{"compound": "rock-salt thallous chloride", "space_group": "Fm-3m", "method": "DFT-HSE06", "computed band gap [eV]": 3.0, "measured": "TlCl (CsCl structure, Pm-3m): band gap 3.25 eV (4.2 K, indirect, X6+ to R6-)"}
{"compound": "NiO2 (nickel dioxide)", "space_group": "P63mc", "method": "DFT-HSE06", "computed band gap [eV]": 2.5}
{"compound": "Li2SiO3 (lithium metasilicate)", "space_group": "C2/c", "method": "DD-r²SCANH", "computed band gap [eV]": 9.5}
{"compound": "NiGeTeO6", "space_group": "R3", "method": "DFT-HSE06", "computed band gap [eV]": 2.3}
{"compound": "Ta3W2Ge3B", "space_group": "P63/mcm", "method": "DFT-PBE", "computed band gap [eV]": 0.0}
{"compound": "Cs2CuP", "space_group": "Cmcm", "method": "DFT-PBE", "computed band gap [eV]": 1.0}
{"compound": "Na2MnCl4", "space_group": "Pbam", "method": "DFT-PBE", "computed band gap [eV]": 2.4}
{"compound": "LuScF6", "space_group": "Fm-3m", "method": "DFT-HSE06", "computed band gap [eV]": 9.4}
{"compound": "Rb2BiTaO6", "space_group": "Fm-3m", "method": "DD-r²SCANH with spin-orbit coupling", "computed band gap [eV]": 2.4}
{"compound": "NaF2", "space_group": "Immm", "method": "r²SCAN+rVV10", "computed band gap [eV]": 2.0}
{"compound": "LaZnNS", "space_group": "P63mc", "method": "DFT-HSE06", "computed band gap [eV]": 3.0}
{"compound": "BiAuBr6", "space_group": "P-1", "method": "DFT-HSE06", "computed band gap [eV]": 2.1}